Computed values

formula & space group & system & method & remark & result \\
\hline
SnS, doped with 10^18.3 cm⁻³ Na, grown at 350 °C with anion share 1 & - & - & HSE (33% exact exchange) & - & acceptor level above the valence band maximum 0.00140 eV \\
LiIn(CO3)2 & No. 148 & - & r2SCAN & - & mean atomic volume 9.9 Å3/atom \\
GaAs:Zn (40% GaP, [Zn] = 10^19.6 cm⁻³, growth temperature 600 °C, anion share 0.7) & - & - & HSE (33% exact exchange) with charged-cell correction & - & acceptor level above the valence band maximum 0.0331 eV \\
TbNi3CuSn & No. 160 & - & r2SCAN & 4f moments left out; the magnetic order is undecided & net magnetic moment μ 0.05 μ_B/atom \\
Pt2GaB & No. 38 & - & PBE & - & formation energy -0.20 eV/atom \\
Np3Sn5Si2 & No. 65 & - & r2SCAN & - & maximum atomic magnetic moment μ_max 3.73 μ_B; saturation magnetisation μ_0M_s 0.00 T; abs(P(E_F)) 0.0 %; energy of the lowest non-ferromagnetic order relative to the ferromagnetic state -48.2 meV per magnetic atom \\
HfTi2(21-30) & No. 191 & - & r2SCAN & - & surface energy σ 2.22 J/m² \\
Mo2MnB4 & No. 71 & compare: mixture & RPBE & - & GGA-RPBE atomic volume 9.49 Å3/atom; RPBE enthalpy of formation ΔH_f at 0 K -0.357 eV/atom; RPBE max. site moment 2.46 μ_B \\